First-principles data

At the transition-state theory on r2SCAN+rVV10 level, the reaction Si-H* + Ta(OEt)5 → Si-Ta(OEt)4* + EtOH (ligand exchange on a hydrogen-ended surface) on Si(100)-(2×1), with one H on each dimer atom (1.18 nm² cell) (remark: not checked against measurements; crowded by its periodic images; the products lie above the transition state) shows a log10 surface reaction rate constant (s⁻¹, from the adsorbed state, 100 °C) of -0.3, a log10 surface reaction rate constant (s⁻¹, from the adsorbed state, 200 °C) of 2.5, a log10 surface reaction rate constant (s⁻¹, from the adsorbed state, 300 °C) of 4.3 and a log10 surface reaction rate constant (s⁻¹, from the adsorbed state, 400 °C) of 5.6.
At the transition-state theory on HSE06-D3(BJ)//r2SCAN+rVV10 with a ωB97M-V cluster correction level, the reaction O-Pd(acac)* + HCOOH → O-Pd(O2CH)* + Hacac (co-reactant's ligand exchange; following O-H* + Pd(acac)2 → O-Pd(acac)* + Hacac; the grafted Pd is bonded to one O and one OH of the surface) on α-cristobalite SiO2(101) with a single-silanol density of 4.9 nm⁻² (slab area 1.63 nm² per cell) (remark: r2SCAN+rVV10 missed its lab check on barriers; the products lie above the transition state) shows a log10 surface reaction rate constant (s⁻¹, from the adsorbed state, 300 °C) of 1.7 and a log10 surface reaction rate constant (s⁻¹, from the adsorbed state, 400 °C) of 3.4.
At the transition-state theory on r2SCAN+rVV10 level, the etch step (*N)2(*NH)Ti(NH2) + HF(g) + H2O(g) → (*N)2(*NH)TiF + H2O(g) + NH3(g) (HF replacing NH2, with H2O as the proton's relay; Ti in place of the reacting Si atom) on (0001) surface of β-Si3N4 terminated by NH2 (6.0 nm⁻²) and NH (6.0 nm⁻²) (supercell cross-section 1.50 nm²) (remark: this method missed its lab check on barriers; a higher saddle may lie on the way; a proton is already shared or passed in the adsorbed state) shows a log10 of the elementary-step rate constant in s⁻¹ from the adsorbed state at T = 25 °C of 5.8, a log10 of the elementary-step rate constant in s⁻¹ from the adsorbed state at T = 250 °C of 8.7 and a log10 of the elementary-step rate constant in s⁻¹ from the adsorbed state at T = 600 °C of 10.3.
According to transition-state theory on HSE06-D3(BJ)//r2SCAN+rVV10, the reaction AlCl3(g) → AlCl2* + Cl* (dissociative adsorption; AlCl2 goes to the Ge rest atom and Cl to the Ge adatom) at an adatom and the nearest rest atom (bare Ge and bare Ge) on clean Ge(111)-2×2 with adatoms (1.66 nm² cell) (remark: r2SCAN+rVV10 missed its lab check on barriers; the saddle may be that of another motion) has a log10 k_ads→TS (k in s⁻¹) at 300 °C of 5.4, a log10 k_ads→TS (k in s⁻¹) at 400 °C of 6.4 and a log10 k_ads→TS (k in s⁻¹) at 500 °C of 7.2.